hexagonal close-packed Re by TPSS → density of states within about 0.4 eV of the Fermi level 0.853 states/eV per atom
carobbiite (KF), (110) face, d_slab = 9.4 Å by PBEsol → electron affinity 0.86 eV
Nb2CN (P-6m2), Cl substituting for C, 1 in 12 by r2SCAN+D3(BJ)-ATM → density of states within about 0.4 eV of the Fermi level 0.428 states/eV per atom
(001)-oriented MgO surface (Fm-3m, #225), d_slab = 12.7 Å by r2SCAN (remark: doubtful: it includes the strain energy of another functional's geometry) → surface energy 1.17 J/m2 [experiment: surface energy = 1.15 J/m² ((001) face, extrapolated to 0 K)]